{"compound": "a free-standing (101) film of 4 cation layers cut from tetragonal (P42/nmc) Hf0.5Zr0.5O2", "system": "indexed on a 3.6 × 3.6 × 5.2 Å cell, Hf and Zr in alternate planes, bare", "method": "r²SCAN+rVV10", "remark": "not checked against measurements", "effective coordination number in cation layer 1, counted from the surface with the higher vacuum level": 6.1, "effective coordination number in cation layer 2, counted from the surface with the higher vacuum level": 7.1, "effective coordination number in cation layer 3, counted from the surface with the higher vacuum level": 7.1, "effective coordination number in cation layer 4, counted from the surface with the higher vacuum level": 6.1}
{"compound": "second transition state in the aqueous cleavage of the Si-O bond of SiF3-OSiH3 (a cluster model of SiO2) by HF2⁻ with NH4⁺", "system": "3 further explicit waters, etchant at 1 mol/L, its parts already together, associative path; at this point: Si-F forms and 3 H transfers", "method": "ωB97M-V/SMD//B3LYP-D4", "Wiberg bond order between the central Si and the leaving O": 0.63, "intrinsic atomic orbital (IAO) charge on the Si center [e]": 2.02, "IAO partial charge of the leaving oxygen atom [e]": -1.01, "forming-bond Si–F Wiberg index": 0.10}
{"compound": "4H-SiC", "space_group": "P63mc", "system": "Mg on Si's site next to interstitial H, 4H polytype, charge -1, Cs symmetry, atom: the defect's H, with 1 C and 1 Mg as neighbours", "method": "r2SCAN", "Einstein wavenumber ν̃_E in the stiffest direction with the remaining atoms held fixed [cm^-1]": 3033, "second-highest vibrational wavenumber from the single-atom partial Hessian (all other atoms frozen) [cm^-1]": 1179, "Einstein wavenumber along the softest principal axis (all other atoms fixed) [cm^-1]": 682}
{"compound": "gas-phase reaction e + PdOBr → PdBr + O⁺ + 2e", "method": "B2GP-PLYP-D3(BJ)//ωB97X-D3(BJ)", "remark": "not checked against measurements", "thermodynamic threshold (T = 0 K) [eV]": 15.95}
{"compound": "loss of a C atom from CNH2* to the Al-terminated RuAl(100) surface, leaving NH2* + C*", "method": "optB88-vdW//rev-vdW-DF2", "remark": "not checked against measurements", "reaction energy at infinite separation of the adsorbed species [eV]": -0.87}
{"compound": "TiHCpCl2 adsorbed on Al-terminated γ-TiAl(110)", "method": "rev-vdW-DF2", "total net Bader charge summed over the adsorbate atoms [e]": -1.54, "work function shift on adsorption at 1 adsorbate per 1.37 nm² [eV]": -0.25, "highest harmonic wavenumber of the adsorbate [cm^-1]": 3159}
{"compound": "c-silicon", "system": "Ti interstitial (Ti(i)), charge +1, spin 3/2, about Td symmetry, nucleus: Si with 4 Si at 2.36 Å, 6.1 Å from the atom with the most spin, mean of 24 alike", "method": "DD-PBE0 on HSE06 geometries", "Voronoi atomic spin population ρ [electrons]": 0.008}
{"compound": "third transition state in the aqueous cleavage of the B-F bond of [B(OH)3-F]⁻ by water (helped by HF)", "system": "3 further explicit waters, etchant at 1 mol/L, dissociative path; at this point: B-O forms", "method": "B3LYP-D4/C-PCM", "boron–fluorine separation along the bond to the leaving group [Å]": 4.871, "magnitude of the imaginary vibrational frequency [cm^-1]": 227, "length of the partially formed B-O bond [Å]": 1.941, "angle θ between the incipient bond and the bond to the leaving group (LG) [°]": 50}
{"compound": "gaseous CF3OCF3", "system": "name: bis(trifluoromethyl) ether", "method": "binary-encounter-Bethe (BEB) theory on Hartree-Fock orbitals with an ωB97M-V threshold", "remark": "not checked against measurements", "total ionization cross section at an incident electron energy of 15 eV [Å²]": 0.0294, "total ionization cross section at an incident electron energy of 20 eV [Å²]": 0.365, "total ionization cross section at an incident electron energy of 30 eV [Å²]": 2.75, "total ionization cross section at an incident electron energy of 50 eV [Å²]": 6.20, "total ionization cross section at an incident electron energy of 70 eV [Å²]": 7.93, "total ionization cross section at an incident electron energy of 100 eV [Å²]": 8.93}
{"compound": "zinc blende Al0.75Sc0.25N doped with Si on 12.5% of cation sites, charge-compensated by cation vacancies on 4.17% of cation sites", "system": "unstressed, disorder represented by a single Al28Sc12Si6N48 quasirandom cell", "method": "r²SCAN+rVV10", "remark": "not checked against measurements", "total energy relative to the wurtzite structure [meV per formula unit]": 85.9}
{"compound": "a-InGaZnO4", "system": "O atom (neighbours Ga at 1.90 Å (which has 5 O), Ga at 1.91 Å (5 O), In at 2.16 Å (6 O), In at 2.26 Å (6 O)), quenched, defect-free, sample ID 8, 1 eV broadening applied, energy calibrant: measured ZnO peak", "method": "r²SCAN with half a core hole", "remark": "not checked against measurements; a learned potential made the glass", "X-ray absorption cross-section σ at O K-edge peak 1 of 2 [Mb]": 1.11, "O K-edge XAS peak cross-section (peak 2 of 2) [Mb]": 1.17}
{"compound": "gas-phase reaction PBr → P + Br", "method": "PBE0-D3(BJ)", "BDE_298 [kJ mol⁻¹]": 282.7, "reaction entropy ΔS_r (298 K, 1 bar) [J/(mol K)]": 90}
{"compound": "aqueous cleavage of the Hf-O bond of Hf(OH)3-OAl(OH)2(H2O) (a cluster model of doped or mixed HfO2) by F⁻", "system": "extra explicit waters: 3, etchant: 1 M, path: new group binds to the metal first", "method": "ωB97M-V/SMD//B3LYP-D4", "remark": "this method missed its lab check; the metal has fewer neighbors than in many solids, so may react far more easily than its film; the metal may hold too few waters; ωB97M-V's barriers on metals are below measured ones; forms with a further bridge, which can be much lower, were left out", "gas-phase electronic contribution to the activation free energy at 25 °C [kJ mol⁻¹]": 66.9, "continuum solvation correction ΔΔG_solv to the free-energy barrier at 25 °C [kJ mol⁻¹]": -16.4, "zero-point correction to the Gibbs free energy barrier at 25 °C [kJ mol⁻¹]": 2.3, "thermal enthalpy contribution to ΔG‡ at 25 °C [kJ mol⁻¹]": -4.4, "entropic contribution (−TΔS‡) to the Gibbs free energy of activation at 25 °C [kJ mol⁻¹]": 8.7}
{"compound": "gas-phase dissociative ionization e⁻ + WF5(OtBu) → WF5⁺ + OtBu + 2 e⁻", "method": "r²SCAN-D4//ωB97X-D3(BJ)", "remark": "not checked against measurements", "thermodynamic threshold (T = 0 K) [eV]": 12.99}
{"compound": "H abstraction from adsorbed 1,3-CHD by the Ru(0001) surface to form cyclo[CH2CHCHCHCHCH]* and H*", "system": "chd: 1,3-cyclohexadiene", "method": "r²SCAN+rVV10//rev-vdW-DF2", "remark": "not checked against measurements", "reaction energy at infinite separation of the adsorbed species [eV]": -0.83}
{"compound": "solid Ga(C9H11F6N2O)(Me)2 (C9H11F6N2O has SMILES CN(C)CCN=C(C=C([O-])C(F)(F)F)C(F)(F)F)", "system": "molecular crystal, SG P21/c, 4 f.u./primitive cell, hypothetical packing from the In analog, disordered structure modeled as ordered", "method": "rev-vdW-DF2", "shortest intermolecular Ga···C distance [Å]": 3.90}
{"compound": "clean W(110)", "system": "bis(cyclopentadienyl)dihydridomolybdenum adsorbed on a full inhibitor layer of acetic acid (bound by AcOH → C2H3O2* + ½ H2; 7.4 per nm²), less one molecule per cell,, surface cell area 1.48 nm²", "method": "optB88-vdW//r²SCAN+rVV10", "remark": "not checked against measurements", "non-dissociative adsorption energy (negative if bound) [eV]": -0.56}
{"compound": "ordered In0.125Al0.875N", "space_group": "Cm, #8", "system": "P on the Al site (P(Al)), ordered-alloy cell, site 2a, N coordination number 4, mean interatomic distance to these N atoms 1.91 Å", "method": "r²SCAN with HSE06 band edges", "remark": "the host's gap may be too narrow", "transition level (0/+2) above E_v [eV]": 3.58, "transition level (0/+2) below E_c [eV]": 0.95}
{"compound": "clean Cu(111)", "system": "reaction HfCpCl3 → HfCl3* + C5H5* (HfCpCl3 = trichloro(cyclopentadienyl)hafnium) at a full inhibitor layer of aniline (bound by aniline → C6H6N* + ½ H2; 5.4 per nm²), less one molecule per cell,, 1.48 nm² periodic slab, gas held at 10 Pa", "method": "transition-state theory on rev-vdW-DF2//r²SCAN+rVV10", "remark": "not checked against measurements; the product can fall back, so it assumes a further step that takes 1 s; the top may be a constrained point on the way into the layer; with estimated vibrations", "log10 of the net rate per site in s⁻¹ at 150 °C, ignoring competing reactions": -35.4, "log10 of the net rate per site in s⁻¹ at 250 °C, ignoring competing reactions": -31.3, "log10 of the net rate per site in s⁻¹ at 350 °C, ignoring competing reactions": -28.5}
{"compound": "one copper atom incorporated on the aluminum sublattice of CoAl at 2.1 Å below the Al/Co-terminated (110) face", "method": "BEEF-vdW on rescaled rev-vdW-DF2 geometries", "remark": "the same calculation in rev-vdW-DF2 missed its lab check on pure metals", "formation energy of substitutional Cu on the Al site (referenced to the elemental solids) [eV]": 1.89, "impurity segregation energy, E(this site) − E(same site type 4.1 Å deep) [eV]": 0.08}
{"compound": "3C-SiC (space group F-43m) doped with 1.5×10²¹ cm⁻³ Te occupying 3.12% of the C sites", "system": "regularly spaced neutral dopants, constrained to the pristine r2SCAN cell, no SO coupling", "method": "r2SCAN", "remark": "not checked against measurements", "VBM shift upon doping, with host-core alignment [eV]": 0.052, "VBM spectral weight [%]": 88, "Te contribution to the valence band maximum [%]": 11, "shift of the conduction band minimum on doping, referenced to the host atomic cores [eV]": -0.215, "remaining spectral weight at the bottom of the conduction band [%]": 97, "atom-projected weight of Te at the conduction band edge E_C [%]": 4.3}
{"compound": "gaseous Ru(Me-amd)(CO)⁺", "system": "triplet, cation of: carbonyl(N,N'-dimethylacetamidinato)ruthenium", "method": "ωB97X-D3(BJ)", "zero-point energy [eV]": 3.829}
{"compound": "disilicon dinitride oxide", "space_group": "Cmc21, #36", "system": "Zn on the Si site (Zn(Si)), spin magnetic moments of 1 and 0 μB in charge states -1 and -2, respectively", "method": "HISS", "remark": "such barriers missed their lab check, and real ones can be far lower", "activation barrier for capture of a hole at charge -2, Marcus model [eV]": 0.40}
{"compound": "one He atom on free-standing pristine monolayer 1T-PtSe2", "method": "HSE06-D3(BJ) on r²SCAN+rVV10 geometries", "remark": "r2SCAN+rVV10 missed its lab check on the few such cases measured", "E_ad at the equilibrium physisorption distance (negative means bound) [eV]": -0.024}
{"compound": "HfCl4 adsorbed on bare β-Ga2O3(010)", "system": "coverage 0.73 per nm², intact", "method": "HSE06-D3//r²SCAN+rVV10", "remark": "not checked against measurements; the surface is metastable, as it has a lower form; at best metastable, as a reacted form is lower in r2SCAN+rVV10; a bond of the surface opens", "adsorption energy (negative if bound) [eV]": -4.04}
{"compound": "osmium", "space_group": "P63/mmc, #194", "system": "interstitial boron atom at an I₂-type stacking fault on (0001)", "method": "r2SCAN", "net atomic charge of B from Bader analysis, lowest-energy site in the fault [e]": -0.17, "d_NN(B), lowest-energy fault site [Å]": 2.076, "QTAIM charge of B at a site remote from the fault [e]": -0.21, "shortest bond length of B in the bulk-like region away from the fault [Å]": 2.035, "defect relaxation volume away from the fault, in the bulk-like region [Å^3]": 8.2}
{"compound": "MoOCl4 adsorbed on Ir(111)-(2×2)-O with 0.25 ML O in fcc hollows", "system": "coverage 0.98 per nm², reacted: split into MoOCl3 (on Ir and O) and Cl (on Ir), 1 Mo-Cl bond opened", "method": "r²SCAN+rVV10", "remark": "not checked against measurements; other products may be lower", "reactive adsorption energy relative to the gas-phase molecule (negative = exothermic) [eV]": -3.18}
{"compound": "Cu2O(100) with 5.6 bridging OH per nm² (a model of copper's native oxide)", "system": "reaction Ru(acac)2(CO)2 → Ru(acac)2(CO)* + CO (Ru(acac)2(CO)2 = bis(acetylacetonato)dicarbonylruthenium), 1.43 nm² cell", "method": "rev-vdW-DF2//r²SCAN+rVV10", "remark": "not checked against measurements", "reaction energy from the separated reactants to the adsorbed products [eV]": 0.38, "ΔE, separated reactants → separated products [eV]": 0.46, "desorption energy of the gaseous by-product [eV]": 0.08}
{"compound": "atomic selenium (one atom) on a freestanding monolayer h-BN nanosheet with a single N-site vacancy", "system": "the relaxed defect's two sides differ, and one is called the upper", "method": "rev-vdW-DF2 on r²SCAN+rVV10 geometries", "remark": "r2SCAN+rVV10 missed the one such barrier measured; partly strain, at r2SCAN+rVV10's lattice constant", "relative energy ΔE at the permeation TS (vs. free atom) [eV]": -1.38, "energy relative to an adatom on the pristine sheet (at the transition state for passing through) [eV]": -0.71}
{"compound": "one Li atom on free-standing monolayer 1H-MoS2 with a vacancy of one Mo and all its six S neighbours", "method": "r²SCAN+rVV10", "remark": "not checked against measurements; the empty opening is metastable; leaving the opening costs more", "barrier to cross the sheet from its landing position [eV]": 0.06}
{"compound": "ferroelectric Pca2_1 Hf0.5Zr0.5O2(111) film sandwiched between Ru(0001) electrodes under short-circuit conditions", "system": "6 cation planes thick, ordered alloy, hcp Ru strained to fit the film, abrupt single-domain model, polarization counted from cubic fluorite, with 1/2 O removed for each outermost cation at its top interface, at the bottom electrode", "method": "RPBE on r²SCAN+rVV10 geometries", "remark": "the same calculation in r2SCAN+rVV10 missed its lab check; includes any change in the interface's bonding", "n-type Schottky barrier for P away from the electrode relative to P toward it [eV]": -0.22}
{"compound": "CdI2-type hafnium disulphide", "system": "F on the S site (F(S)), dopant-favourable growth limit, (Δμ_F, Δμ_S) = (-4.73, -1.85) eV with respect to the elements", "method": "r²SCAN+rVV10 with HSE06 band edges", "remark": "not checked against measurements", "formation energy (charge +1, Fermi level at VBM) [eV]": -0.62, "defect formation energy with E_F halfway between the VBM and CBM [eV]": 0.31}